Computed values

Si (Fd-3m), Sn on Si's site at the 90° Shockley partial, Burgers vector 1/6⟨112⟩, line along ⟨110⟩, glide plane (111), core structure: glide set, with the single-period reconstruction, one defect per 15.4 Å of line / HSE06 on r2SCAN geometries (remark: the same calculation in r2SCAN missed its lab check) / segregation energy to the dislocation with E$_{F}$ at VBM + 0.1 eV, sign chosen so that positive means attraction: 0.49 eV / segregation energy to the dislocation with E$_{F}$ at VBM + 0.98 eV, sign chosen so that positive means attraction: 0.49 eV
cubic gallium monoarsenide (F$\bar{4}$3m), Cu_Ga at the Ga core of the 30° Shockley partial dislocation, Burgers vector 1/6⟨112⟩, line along ⟨110⟩, glide plane (111), core structure: glide set, with its core atoms paired along the line, one defect per 16.0 Å of line / r2SCAN (remark: this method missed its lab check in Si) / segregation energy to the dislocation with E$_{F}$ at VBM + 0.18 eV, sign chosen so that positive means attraction: 1.13 eV / segregation energy to the dislocation with E$_{F}$ at VBM + 0.88 eV, sign chosen so that positive means attraction: -0.06 eV
hexagonal gallium mononitride (P6$_{3}$mc), Mg_i at the threading screw dislocation (b = c), b = [0001], u = [0001], lowest-energy core of those found, linear defect density 1/(10.4 Å) / r2SCAN (remark: this method missed its lab check in Si; the core shifts or is rebuilt, so it depends on the defects' spacing) / binding energy to the dislocation (positive = attractive) for a mid-gap Fermi level, charge state 0 at the core and +2 in the bulk: 2.53 eV / defect–dislocation binding energy for q = +2, positive for attraction: 2.14 eV
SiC (P63mc), Ti on Si's site at the C core of the basal 90° Shockley partial, 4H polytype, Burgers vector 1/3⟨1-100⟩, line along ⟨11-20⟩, glide plane (0001), core structure: glide set, with the double-period reconstruction, one defect per 12.3 Å of line / r2SCAN (remark: this method missed its lab check in Si) / segregation energy to the dislocation with E$_{F}$ at VBM + 0.48 eV, sign chosen so that positive means attraction: 0.74 eV / segregation energy to the dislocation with E$_{F}$ at VBM + 2.4 eV, sign chosen so that positive means attraction: 1.80 eV